First-principles data

Compound & Symmetry & Method & Largest sphere-integrated spin magnetic moment (4f moments omitted) [μ_B] & Energy of the lowest competing magnetic order relative to the lowest altermagnetic order [meV per magnetic atom] \\
\hline
HoMn$_6$Ge$_6$ & P6/mmm & DFT-r2SCAN & 2.45 & -177 \\